Calculated properties

## SrTaN₂ [R3̄m]
r2SCAN results
phonon-limited resistivity at 300 K: 56 μΩ cm

## CuAl₂ [P2/m]
r2SCAN results
phonon-limited resistivity at 300 K: 6 μΩ cm
experiment: CuAl2 (body-centered tetragonal, I4/mcm): resistivity 8 μΩ cm